Simulation summary

formula	system	theory	remark	result
AlCpCl adsorbed on Al-terminated Ni2Al3(10-11)	-	rev-vdW-DF2	this method missed its lab check	E_form using solid Al and CH4, HCl and H2 gases as references 3.14 eV
O vacancy near the a-HfO2/monolayer-WS2 interface	6.1 Å deep in amorphous HfO2 from interface 2, site coordinated to 3 Hf, EF = 0 measured from the VBM of 1L WS2, molecular O2 reference	r2SCAN+rVV10	one site in one model; a nearby site is lower; a lower state of another sort isn't counted; not converged with the cell's size; a lower structure may be missing; not checked against measurements	E_f (q = +2) 1.31 eV
CH2CHCH* on Al/Rh-terminated RhAl(110) precovered with 4.0 Al(CH3)/nm²	lateral cell area: 1.01 nm²	r2SCAN+rVV10//rev-vdW-DF2	the same calculation in rev-vdW-DF2 missed its lab check on clean surfaces	formation energy ΔEf with respect to gaseous CH4 and H2 3.64 eV; E_ads − E_ads(clean surface), positive if weaker 0.19 eV
CCH2CH2CHCCH2CHCH ring adsorbed on Rh(100)	-	r2SCAN+rVV10//rev-vdW-DF2	the same calculation in rev-vdW-DF2 missed its lab check	formation energy ΔEf with respect to gaseous CH4 and H2 6.83 eV
H interstitial near the interfaces of a ZrO2/SiO2/Si(001) gate stack	2.7 Å into the amorphous SiO2 from interface 3, the second interface of SiO2 with ZrO2, bonded to 1 O at charge +1, bonded to 1 Si at charge -1, Fermi level at the VBM of Si, against H2 molecules	hybrid DFT (HSE06)	one site in one model; not checked against measurements	E_f (q = +1) -0.14 eV
CCCHC(CF)O adsorbed on Al/Cu-terminated θ-CuAl2(101)	-	r2SCAN+rVV10//rev-vdW-DF2	the same calculation in rev-vdW-DF2 missed its lab check	formation energy with CH4(g), H2O(g), HF(g) and H2(g) as reference species 8.71 eV
SiH2I* on Co/Si-terminated CoSi(100) precovered with 3.4 CO/nm²	lateral cell area: 1.17 nm²	rev-vdW-DF2	this method missed its lab check on clean surfaces	reaction energy to form it from the gases SiH4, HI and H2 -2.83 eV; E_ads − E_ads(clean surface), positive if weaker -0.10 eV
Pt(CH3)F5 adsorbed on Pt(111)	-	optB88-vdW//rev-vdW-DF2	the same calculation in rev-vdW-DF2 missed its lab check	E_form using solid Pt and CH4, HF and H2 gases as references 3.92 eV
Ru(cyclo[C(CHCH3)CHCHCHCH]) adsorbed on Ru/Si-terminated CsCl-type RuSi(110) precovered with 12.3 Si per nm²	lateral cell area: 0.97 nm²	optB88-vdW//rev-vdW-DF2	the same calculation in rev-vdW-DF2 missed its lab check on clean surfaces; the surface itself rearranges	reaction energy of formation from solid ruthenium, gaseous CH4 and gaseous H2 6.23 eV; E_ads − E_ads(clean surface), positive if weaker -0.77 eV
adsorbed TaI2 on the Al-terminated (110) surface of Al3Ta at a preadsorbed Al coverage of 17.2 atoms nm⁻²	lateral cell area: 1.4 nm²	optB88-vdW//rev-vdW-DF2	the same calculation in rev-vdW-DF2 missed its lab check on clean surfaces; the surface itself rearranges; an adsorbed state may be short-lived	reaction energy of formation from solid tantalum, gaseous HI and gaseous H2 -2.42 eV; E_ads − E_ads(clean surface), positive if weaker 0.26 eV
H* on Si-terminated PtSi(011) (b < a < c) pre-covered with 7.6 F nm⁻²	lateral cell area: 1.58 nm²	rev-vdW-DF2	this method missed its lab check on clean surfaces; the surface itself rearranges; the layer rearranges into a lower form than its reference; an adsorbed state may be short-lived; the layer has a lower arrangement that the search missed; may include a further rebuilding of the surface	formation energy with H2(g) as the reference state -0.02 eV; E_ads − E_ads(clean surface), positive if weaker 0.63 eV
CHOH on C2H5-precovered Ru(0001) (4.9 C2H5/nm²)	lateral cell area: 1.02 nm²	RPBE//rev-vdW-DF2	the same calculation in rev-vdW-DF2 missed its lab check on clean surfaces; the layer rearranges into a higher form than its reference, and a lower one may exist; an adsorbed state may be short-lived; the layer has a lower arrangement that the search missed; the search may have missed a lower arrangement of the layer	reaction energy to form it from the gases CH4, H2O and H2 2.68 eV; E_ads − E_ads(clean surface), positive if weaker 0.70 eV